Computed values

Zr3Ti3Al2Si in P-62m, on the lattice of Zr3Ti3Sn2Si by DFT (PBEsol) => ρ(300 K) 96.3 μΩ-cm